Calculated properties

The point defect Fe_{Ir} in ZnIrF6 (space group R-3, no. 148) (site fraction 1/4) was studied in r²SCAN+rVV10 (remark: doubtful: it includes the strain energy of another functional's geometry), where its substitutional energy equals -3.4 eV.

W substituting for Sr (site 1 of 2) in LiSr3Ru2O9 (space group P-3) (1 in 9) was studied in PBEsol (remark: doubtful: the cell's symmetry or starting geometry may have kept it from a lower structure), where its substitutional energy equals 4.4 eV.

The point defect Au_{Mn} in tau-manganese aluminum (site fraction 1/16) was studied in r2SCAN, where its substitutional energy equals 0.2 eV.

Within PET-OMAD-S (machine-learned potential), the point defect Al_{Pb} (next to 5 S and 1 Se) in Pb3S2Se (space group P4/mmm, no. 123) (site fraction 1/12) is found to have a substitutional energy of -0.6 eV.

The point defect Br_{O} in HHgOF (space group P212121, no. 19) (site fraction 1/8) was studied in r²SCAN+D3(BJ), where its substitutional energy equals 1.6 eV.

Within PBEsol, the point defect In_{Ge} in wurtzite-stannite Cu2HgGeS4 (site fraction 1/4) is found to have a substitutional energy of -0.1 eV.

The point defect S_{I} in cesium magnesium triiodide (space group P63/mmc, no. 194) (site fraction 1/18) was studied in r2SCAN, where its substitutional energy equals 1.8 eV.

The point defect Cu_{Sn} in Pb2SnSe2Te (space group P3m1, no. 156) (site fraction 1/4) was studied in r²SCAN+rVV10 (remark: doubtful), where its substitutional energy equals 1.1 eV.

Within PBEsol, the point defect F_{O} (next to 1 Cd and 3 Zn) in ordered Mg0.5Cd0.25Zn0.25O (space group P3m1, no. 156) (site fraction 1/16) is found to have a substitutional energy of -0.2 eV.

The point defect Hf_{W} in VWCr2 (space group P4/mmm, no. 123) (site fraction 1/8) was studied in r²SCAN+SOC, where its substitutional energy equals 1.0 eV.

Within rVV10, the point defect As_{Se} in beryllium selenide (space group P-3m1, no. 164) (site fraction 1/18) is found to have a substitutional energy of 2.4 eV.

The point defect Cu_{Ir} (11-fold site) in Ir3Si2 (space group P-3m1, no. 164) (site fraction 1/18) was studied in LDA (remark: doubtful: it includes the strain energy of another functional's geometry), where its substitutional energy equals 1.5 eV.

The point defect Zn_{Ge} in beta-molybdenum digermanide (space group I4/mmm, no. 139) (site fraction 1/18) was studied in PET-OMat-S (machine-learned potential), where its substitutional energy equals 0.5 eV.

Within optB88-vdW, the point defect Ta_{Y} in LaY2In9 (space group P4/mmm, no. 123) (site fraction 1/4) (remark: doubtful: it includes the strain energy of another functional's geometry) is found to have a substitutional energy of 3.4 eV.

The point defect I_{Se} in ordered ZnS0.2Se0.8 (space group I-4, no. 82) (site fraction 1/16) was studied in PBEsol, where its substitutional energy equals 1.8 eV.

Within r²SCAN+D3(BJ), a vanadium atom occupying a Mo lattice site in W2MoS4Se2 (space group P-6m2, no. 187) (site fraction 1/4) is found to have a substitutional energy of 0.2 eV.